Calculated properties

1. cubic BAs (space group No. 216): HSE calculated energy band gap 1.8 eV [expt.: band gap = 1.8 eV (approximate value)]
2. MgSiO3 (space group Fmmm): DD-RSH-CAM offset of the lowest direct gap above the band gap calculated with DD-RSH-CAM 0.21 eV
3. LiMoCo2B8 (space group No. 38): r²SCAN ρ_calc 5.32 g/cm³, energy above the convex hull of competing phases 123 meV atom⁻¹, cohesive energy of the solid 5.70 eV/atom, N(E_F) 0.33 per eV per atom
4. FeScAlCrTe6 (space group No. 2): r²SCAN+rVV10 calculated E_g^dir 0.54 eV
5. WAsO4 (space group No. 33): r²SCAN+rVV10 atomic volume 13 Å3/atom
6. Y2SnSe4 (space group No. 62): HSE calculated E_g^dir 2.16 eV, calculated energy gap including spin-orbit interaction 1.97 eV
7. BaNi2Al (space group No. 62): r²SCAN atomic volume 20 Å3/atom
8. Au2Si3Bi (space group No. 2): r²SCAN atomic volume 22 Å3/atom
9. Sr2Ag2O3 (space group Pmmn): r²SCAN atomic volume 16 Å3/atom
10. Cu2FeAlTe4 (space group P-4m2), (103) surface: r²SCAN+rVV10 (remark: may be polar) surface energy 0.5 J/m^2
11. BaZrSe3 (space group Pnma): G0W0@r²SCAN (with r²SCAN's spin-orbit coupling added) calculated spin-orbit-corrected G0W0 minimum direct gap 1.47 eV, calculated ΔE_g (direct minus fundamental, SOC-corrected G0W0) 0.00 eV
12. Mn2Os2O7 (space group No. 98): r²SCAN+U largest atomic magnetic moment 4.24 μB, magnetic polarization J 0.00 T, E(lowest non-FM order) − E(FM) -124 meV per magnetic atom